DFT results

Compound  Symmetry  System  Theory  Remark  Result
niobium sulfide Nb3S4  #176  (10-10) facet  learned potential, on a structure that it relaxed and DFT didn't  -  adsorption energy of H by a learned potential, on a structure that it relaxed and DFT didn't -1.03 eV
intermetallic LaMg4In2  #136  -  r²SCAN  -  net magnetic moment 0.0 μB/atom
Y3P2Te  P-3m1  -  r²SCAN  -  bulk modulus 81 GPa
CaNiF6  R-3  (01-12) surface, no spin  r²SCAN  -  ionization energy 9.3 eV
Au3Sb(NO2)4(NO3)16(-111) surface  #2  -  r²SCAN+rVV10  -  surface energy 0.2 J/m2
strontium samarium molybdenum oxide SrSm2Mo4O16  #15  -  HSE  4f moments left out  net magnetic moment 0.0 μB/atom
D023 MnPd3  -  -  r²SCAN  -  formation energy -0.4 eV/atom
strontium lanthanum tungsten oxide SrLa2WO7  #14  -  HSE  -  computed least direct gap 4.33 eV
rubidium zirconium telluride Rb2Zr3Te6  #12  -  r²SCAN  -  net magnetic moment 0.0 μB/atom
Ca2Ge3O8  #12  -  r²SCAN  -  depth of the self-trapped hole's level 2.05 eV; hole self-trapping energy 0.813 eV
yttrium germanide Y2Ge5  #59  (112) facet  r²SCAN  -  adsorption energy of whole CH4 in r2SCAN -0.30 eV
cubic SrZrO3  Pm-3m  (100) surface  r²SCAN  -  surface energy 1.2 J/m2
TaSi15B8P8  #5  -  HSE  -  computed band gap 0.6 eV
silver mercury tin selenide Ag4Hg3Sn2Se9  #8  -  r²SCAN+rVV10  -  density 6.55 g/cm³; energy above competing phases 29 meV/atom; cohesive energy 2.81 eV/atom
magnesium tungsten carbide Mg31WC48  #8  -  r²SCAN  -  density 2.91 g/cm³; energy above competing phases 156 meV/atom; cohesive energy 5.18 eV/atom
intermetallic Mg3Rh2Cu  #65  -  r²SCAN+rVV10  50% if the elements aren't told apart  share of the equilibrium shape on its main form of face 32 %
Ga2Si2O7  #14  -  PBE0  -  computed least direct gap 6.60 eV; density 4.21 g/cm³; energy above competing phases 41 meV/atom
Ruddlesden–Popper Ba3Sn2O7  -  -  HSE  -  computed least direct gap 3.95 eV; density 6.86 g/cm³; energy above competing phases -1 meV/atom
magnesium cadmium sulfide Mg2CdS3  #9  (010) facet, atoms: as cut, against: GaAs  band alignment (HSE06, as a correction to r²SCAN+rVV10)  -  barrier for electrons from GaAs by HSE06 1.48 eV; barrier for holes from GaAs by HSE06 0.71 eV; limiting barrier from GaAs by HSE06 0.71 eV
Cu2InGaTe4  I-4  -  r²SCAN  -  volume 29 Å³/atom
actinium aluminum oxide AcAlO3  #221  -  r²SCAN  -  density 8.70 g/cm³; energy above competing phases -112 meV/atom; cohesive energy 6.72 eV/atom
Sc5Ge3N  #193  -  r²SCAN  -  net magnetic moment 0.0 μB/atom
barium copper telluride BaCuTe2  #129  -  r²SCAN+rVV10  -  volume 30 Å³/atom
bismuth indium telluride BiInTe2  #166  -  r²SCAN  -  shear modulus 23 GPa; Young's modulus 56 GPa